Simulation summary

* AlB2-type MgB2 (P6/mmm), uniaxial strain ∥ [11-20]: -1.5%: mBEEF density of states within about 0.2 eV of the Fermi level 0.214 states/eV per atom, mean Fermi velocity 8.658 10⁵ m/s, energy relative to the unstrained cell 2.872 meV/atom, uniaxial stress, positive in tension -6.281 GPa
* orthorhombic Ti2VMoN2 (Imm2): r²SCAN+D3(BJ)+SOC density of states within about 0.2 eV of the Fermi level 0.634 states/eV per atom
* tetragonal HfSc2Ru3 (P4/mmm): GGA-PBEsol density of states within about 0.2 eV of the Fermi level 0.616 states/eV per atom, shear modulus (Hill average) 77.94 GPa, Young's modulus (Hill average) 203.5 GPa, elastic constant C11 321.1 GPa, elastic constant C12 106.8 GPa, elastic constant C13 101.6 GPa
* tetragonal PbGeTe4 (I422), ε_biax = -0.5% in the (001) plane: LDA+SOC density of states within about 0.2 eV of the Fermi level 0.225 states/eV per atom
* bcc Ru: LAK density of states within about 0.2 eV of the Fermi level 1.927 states/eV per atom, mean Fermi velocity 3.739 10⁵ m/s, energy relative to the hcp structure 595.9 meV/atom
* LaAuSi (P63mc): OFR2 density of states within about 0.2 eV of the Fermi level 0.480 states/eV per atom
* AlSH (P-6m2): HSE density of states within about 0.2 eV of the Fermi level 0.103 states/eV per atom
* rhombohedral InGa4N3As2 (R3m): HSE12 density of states within about 0.2 eV of the Fermi level 0.070 states/eV per atom
* tetragonal TiGeTe (P4/nmm), constrained to the HfGeTe lattice: MS-PBEl density of states within about 0.2 eV of the Fermi level 0.322 states/eV per atom
* Pt2S2SeTe (Pm), +1.5% shear strain between [010] and [100]: HSE06+D3(BJ) density of states within about 0.2 eV of the Fermi level 0.115 states/eV per atom, energy relative to the unstrained cell 0.904 meV/atom, shear stress 1.015 GPa
* CoTe (P63/mmc), on the lattice of CrTe: MS-PBEl density of states within about 0.2 eV of the Fermi level 0.923 states/eV per atom, mean Fermi velocity 3.277 10⁵ m/s, spin polarisation near the Fermi level -13.30 %, largest spin moment on one atom 1.655 μB
* YTi2Al6 (P6/mmm), on the lattice of YSc2Al6: MS-B86bl density of states within about 0.2 eV of the Fermi level 0.526 states/eV per atom
* tetragonal Hf3C2N (I4/mmm): WC density of states within about 0.2 eV of the Fermi level 0.201 states/eV per atom
* tetragonal TaPt (P4/nmm): HSE12s density of states within about 0.2 eV of the Fermi level 0.334 states/eV per atom, mean Fermi velocity 7.190 10⁵ m/s
* tetragonal Mo2AlRh (I4/mmm): LDA (VWN) density of states within about 0.2 eV of the Fermi level 0.613 states/eV per atom, mean Fermi velocity 5.336 10⁵ m/s
* Ga2AlAsP4 (Amm2): MS1 density of states within about 0.2 eV of the Fermi level 0.200 states/eV per atom
* hexagonal Ti6BAs2 (P-62m), constrained to the Ti6BP2 lattice: LDA density of states within about 0.2 eV of the Fermi level 0.375 states/eV per atom
* hexagonal MoRu3Co2 (P-6m2): r²SCAN density of states within about 0.2 eV of the Fermi level 1.021 states/eV per atom, spin polarisation near the Fermi level -1.06 %, largest spin moment on one atom 1.766 μB
* tetragonal Ti3Zn2Si (P4/mmm): LDA (VWN) density of states within about 0.2 eV of the Fermi level 0.930 states/eV per atom
* trigonal LaAu2AgZn2 (P-3m1), constrained to the SrAu2AgZn2 lattice: PBEsol+D3 density of states within about 0.2 eV of the Fermi level 0.528 states/eV per atom
* rhombohedral Zn2AgB (R3m): GGA-PBEsol density of states within about 0.2 eV of the Fermi level 0.209 states/eV per atom, mean Fermi velocity 9.244 10⁵ m/s, Drude plasma energy (mean over directions) 7.405 eV, Drude plasma energy (in the basal plane) 7.879 eV, Drude plasma energy (along c) 6.350 eV, resistivity times mean free path, ρλ (mean over directions) 10.31 10⁻¹⁶ Ω m²
* CaPtNiGa2 (I-4m2): HSEsol density of states within about 0.2 eV of the Fermi level 0.303 states/eV per atom
* orthorhombic LaHgS2 (Pmma): GGA-PBEsol density of states within about 0.2 eV of the Fermi level 0.605 states/eV per atom
* 1T-VSe2, +2% strain along [0001], no Poisson relaxation: LDA density of states within about 0.2 eV of the Fermi level 0.739 states/eV per atom, mean Fermi velocity 3.290 10⁵ m/s, largest spin moment on one atom 0.000 μB
* trigonal Pb2NH (P-3m1): mTASK density of states within about 0.2 eV of the Fermi level 0.104 states/eV per atom
* hexagonal FeSi (P6/mmm): TM density of states within about 0.2 eV of the Fermi level 0.600 states/eV per atom, largest spin moment on one atom 1.325 μB
* tetragonal YZrTe (P4/nmm), constrained to the ScZrTe lattice: r²SCAN+SOC density of states within about 0.2 eV of the Fermi level 0.498 states/eV per atom
* tetragonal Mg3Cu2In (P4/mmm): r²SCAN+SOC density of states within about 0.2 eV of the Fermi level 0.312 states/eV per atom
* tetragonal Sc4Ru (I4/m): r²SCAN+SOC density of states within about 0.2 eV of the Fermi level 1.014 states/eV per atom
* Cu2Sb-type MnGeAl: r²SCAN density of states within about 0.2 eV of the Fermi level 0.544 states/eV per atom
* MoCu3 (P63/mmc), on the lattice of MoIr3: r²SCAN (remark: doubtful: the average over energy may be far from the value at the Fermi level itself, and can even change the other way) density of states within about 0.2 eV of the Fermi level 0.913 states/eV per atom
* rhombohedral LaAuNiZn (R3m): TM density of states within about 0.2 eV of the Fermi level 0.581 states/eV per atom, mean Fermi velocity 4.681 10⁵ m/s